Q: What does r2SCAN on r2SCAN+rVV10 geometries give for a C atom (in a molecule with no bond to the surface; bonded to H, 2 C and Hf; one of 5 alike) of intact adsorbed HfCp(NMe2)3 on amorphous SiO2 with 4.1 Si-CH3 per nm² (coverage 0.69 per nm²) (remark: one small patch, and a learned potential made the glass)?
A: The atoms-in-molecules (AIM) charge on C in the ground state is -0.16 e, the Bader charge on C in the core-hole state, including the charge of the hole is -1.28 e, the Bader electron gain ΔN of the adsorbate in response to core ionization (overestimates the transferred charge) is 0.04 and the initial-state ΔBE(C 1s) range across like atoms (max − min) is 0.07 eV.